* Li₃NbO₄ (lithium orthoniobate) (Cmcm): r²SCAN incompressibility 61 GPa
* Na₄TaO₄Cl (C2/c): GGA-PBE volume 15.9 A^3/atom
* Ca2Ir2Ge (C2/c), no spin: r²SCAN formation energy per atom -0.71 eV per atom
* KSrAs (P6₃/mmc), at: M: PET-MAD, harmonic (on a structure that the potential relaxed and DFT didn't) minimum optical mode frequency at Γ from a machine-learning force field (MLFF, imaginary modes negative) 83 cm⁻¹, ML-potential frequency of the top Gamma-point phonon excluding the LO shift 158 cm⁻¹, minimum phonon frequency over cell-doubling q-points with a machine-learned interatomic potential (negative values denote imaginary frequencies) 27 cm⁻¹, imaginary soft-mode frequency from an ML potential (most negative value, 0 if none) 0 cm⁻¹, highest phonon frequency from a machine-learned interatomic potential 183 cm⁻¹, MLIP-predicted mean phonon wavenumber 110 cm⁻¹